When Ba₃AgBiO₆ (space group R3̄c, no. 167) (at T = 300 K) is calculated with r2SCAN, the a-axis lattice thermal conductivity is 1.3 W m-1 K-1, the b-direction phonon thermal conductivity kph is 1.3 W m-1 K-1 and the lattice thermal conductivity κl in the c direction is 1.9 W m-1 K-1.
We ran r²SCAN+U on CaLaCoNbO₆ (space group Pc, no. 7) (at T = 300 K) and found that its a-axis lattice thermal conductivity is 3.1 W m-1 K-1, its b-direction phonon thermal conductivity kph is 2.6 W m-1 K-1 and its lattice thermal conductivity κl in the c direction is 3.0 W m-1 K-1.
We ran r²SCAN+rVV10 on AsPO₄ (space group Pnma, no. 62) (at T = 300 K) and found that its a-axis lattice thermal conductivity is 2.6 W m-1 K-1, its b-direction phonon thermal conductivity kph is 7.1 W m-1 K-1 and its lattice thermal conductivity κl in the c direction is 2.3 W m-1 K-1.
We ran r2SCAN on Mg₂HgCdS₄ (space group I4̄2m, no. 121) (at T = 300 K) and found that its lattice thermal conductivity κL is 3.9 W m-1 K-1, its isotopically pure κph is 4.0 W m-1 K-1, its phonon thermal conductivity κph in grains of size 100 nm is 2.5 W m-1 K-1, its phonon thermal diffusivity Dph is 2.5 mm²/s, its constant-volume heat capacity is 1.56 MJ/(m³ K) and its heat-capacity-weighted anharmonic linewidth (% of frequency) is 2.3.
We ran r2SCAN on MgTiN₂ (space group Pnma, no. 62) (at T = 600 K) and found that its a-axis lattice thermal conductivity is 6.7 W m-1 K-1, its b-direction phonon thermal conductivity kph is 16 W m-1 K-1 and its lattice thermal conductivity κl in the c direction is 6.5 W m-1 K-1.
When potassium europium double molybdate (space group P1̄, no. 2) (at T = 300 K) is calculated with r2SCAN, the a-axis lattice thermal conductivity is 1.8 W m-1 K-1, the b-direction phonon thermal conductivity kph is 1.7 W m-1 K-1 and the lattice thermal conductivity κl in the c direction is 1.1 W m-1 K-1.
When MgGa2Te4 (space group R-3m) (at 600 K) is calculated with r²SCAN+rVV10, the a-axis lattice thermal conductivity is 2.6 W m-1 K-1, the b-direction phonon thermal conductivity kph is 2.6 W m-1 K-1 and the lattice thermal conductivity κl in the c direction is 0.67 W m-1 K-1.
We ran r2SCAN on terbium tantalate (space group C2/c, no. 15) (at T = 600 K) and found that its a-axis lattice thermal conductivity is 3.5 W m-1 K-1, its b-direction phonon thermal conductivity kph is 2.5 W m-1 K-1 and its lattice thermal conductivity κl in the c direction is 3.5 W m-1 K-1.
When FePSe (space group P2₁/c, no. 14) (at T = 300 K) is calculated with r2SCAN, the lattice thermal conductivity κL is 30 W m-1 K-1, the isotopically pure κph is 33 W m-1 K-1, the phonon thermal conductivity κph in grains of size 100 nm is 16 W m-1 K-1, the phonon thermal diffusivity Dph is 12 mm²/s, the constant-volume heat capacity is 2.47 MJ/(m³ K) and the heat-capacity-weighted anharmonic linewidth (% of frequency) is 0.20.
When 2H-tungsten disulfide (at T = 300 K) is calculated with r²SCAN+rVV10, the lattice thermal conductivity κL is 130 W m-1 K-1, the isotopically pure κph is 170 W m-1 K-1, the phonon thermal conductivity κph in grains of size 100 nm is 31 W m-1 K-1, the phonon thermal diffusivity Dph is 69 mm²/s, the constant-volume heat capacity is 1.91 MJ/(m³ K) and the heat-capacity-weighted anharmonic linewidth (% of frequency) is 0.15. As measured, it has a thermal conductivity of 53 W/(m K) (bilayer).
When MgZnS₂ (space group P3m1, no. 156) (at T = 300 K) is calculated with r2SCAN, the lattice thermal conductivity κL is 17 W m-1 K-1, the isotopically pure κph is 18 W m-1 K-1, the phonon thermal conductivity κph in grains of size 100 nm is 8.3 W m-1 K-1, the phonon thermal diffusivity Dph is 10 mm²/s, the constant-volume heat capacity is 1.74 MJ/(m³ K) and the heat-capacity-weighted anharmonic linewidth (% of frequency) is 1.1.
When MnSc₂HfS₆ (space group R3, no. 146) (at T = 600 K) is calculated with r2SCAN, the lattice thermal conductivity κL is 1.4 W m-1 K-1, the isotopically pure κph is 1.4 W m-1 K-1, the phonon thermal conductivity κph in grains of size 100 nm is 1.2 W m-1 K-1, the phonon thermal diffusivity Dph is 0.74 mm²/s, the constant-volume heat capacity is 1.94 MJ/(m³ K) and the heat-capacity-weighted anharmonic linewidth (% of frequency) is 6.0.
When Ag2P2O7 (space group C2/c) (at 300 K) is calculated with r2SCAN, the lattice thermal conductivity κL is 2.7 W m-1 K-1, the isotopically pure κph is 2.7 W m-1 K-1, the phonon thermal conductivity κph in grains of size 100 nm is 2.1 W m-1 K-1, the phonon thermal diffusivity Dph is 1.3 mm²/s, the constant-volume heat capacity is 2.10 MJ/(m³ K) and the heat-capacity-weighted anharmonic linewidth (% of frequency) is 2.7.
We ran r2SCAN on Ba2InO3Cl (space group P4/nmm) (at 300 K) and found that its a-axis lattice thermal conductivity is 2.7 W m-1 K-1, its b-direction phonon thermal conductivity kph is 2.7 W m-1 K-1 and its lattice thermal conductivity κl in the c direction is 0.93 W m-1 K-1.
When K₈TiAs₄ (space group Fd3̄m, no. 227) (at T = 300 K) is calculated with r²SCAN+rVV10, the lattice thermal conductivity κL is 1.1 W m-1 K-1, the isotopically pure κph is 1.1 W m-1 K-1, the phonon thermal conductivity κph in grains of size 100 nm is 0.88 W m-1 K-1, the phonon thermal diffusivity Dph is 0.91 mm²/s, the constant-volume heat capacity is 1.19 MJ/(m³ K) and the heat-capacity-weighted anharmonic linewidth (% of frequency) is 2.0.
When BiAl2SbO8 (space group Cmmm) (at 600 K) is calculated with r2SCAN, the lattice thermal conductivity κL is 11 W m-1 K-1, the isotopically pure κph is 11 W m-1 K-1, the phonon thermal conductivity κph in grains of size 100 nm is 7.3 W m-1 K-1, the phonon thermal diffusivity Dph is 3.0 mm²/s, the constant-volume heat capacity is 3.52 MJ/(m³ K) and the heat-capacity-weighted anharmonic linewidth (% of frequency) is 2.6.
We ran r2SCAN on YZnSbO (space group P4/nmm, no. 129) (at T = 600 K) and found that its lattice thermal conductivity κL is 1.4 W m-1 K-1, its isotopically pure κph is 1.4 W m-1 K-1, its phonon thermal conductivity κph in grains of size 100 nm is 1.2 W m-1 K-1, its phonon thermal diffusivity Dph is 0.69 mm²/s, its constant-volume heat capacity is 2.07 MJ/(m³ K) and its heat-capacity-weighted anharmonic linewidth (% of frequency) is 7.7.
When NiV₃O₈ (space group P1, no. 1) (at T = 600 K) is calculated with r²SCAN+U, the a-axis lattice thermal conductivity is 3.1 W m-1 K-1, the b-direction phonon thermal conductivity kph is 2.6 W m-1 K-1 and the lattice thermal conductivity κl in the c direction is 2.7 W m-1 K-1.
When CdSnAsP (space group Cc, no. 9) (at T = 300 K) is calculated with r²SCAN+rVV10, the a-axis lattice thermal conductivity is 10 W m-1 K-1, the b-direction phonon thermal conductivity kph is 9.9 W m-1 K-1 and the lattice thermal conductivity κl in the c direction is 11 W m-1 K-1.
When Ba₂FeO₃F (space group P4/nmm, no. 129) (at T = 600 K) is calculated with r²SCAN+U, the a-axis lattice thermal conductivity is 2.6 W m-1 K-1, the b-direction phonon thermal conductivity kph is 2.6 W m-1 K-1 and the lattice thermal conductivity κl in the c direction is 1.2 W m-1 K-1.
We ran r²SCAN+U on Ni3CoF8 (space group C222) (at 300 K) and found that its a-axis lattice thermal conductivity is 6.2 W m-1 K-1, its b-direction phonon thermal conductivity kph is 7.0 W m-1 K-1 and its lattice thermal conductivity κl in the c direction is 5.8 W m-1 K-1.
We ran r²SCAN+rVV10 on NbOCl3 (space group P-421m) (at 300 K) and found that its lattice thermal conductivity κl in the c direction is 4.7 W m-1 K-1.
When NaCr3O8 (space group C2/m) (at 300 K) is calculated with r²SCAN+U, the lattice thermal conductivity κL is 2.5 W m-1 K-1, the isotopically pure κph is 2.5 W m-1 K-1, the phonon thermal conductivity κph in grains of size 100 nm is 2.2 W m-1 K-1, the phonon thermal diffusivity Dph is 1.1 mm²/s, the constant-volume heat capacity is 2.27 MJ/(m³ K) and the heat-capacity-weighted anharmonic linewidth (% of frequency) is 3.5.
When AsS₂ (space group C2, no. 5) (at T = 300 K) is calculated with r²SCAN+rVV10, the lattice thermal conductivity κL is 1.3 W m-1 K-1, the isotopically pure κph is 1.3 W m-1 K-1, the phonon thermal conductivity κph in grains of size 100 nm is 1.1 W m-1 K-1, the phonon thermal diffusivity Dph is 0.84 mm²/s, the constant-volume heat capacity is 1.59 MJ/(m³ K) and the heat-capacity-weighted anharmonic linewidth (% of frequency) is 3.0.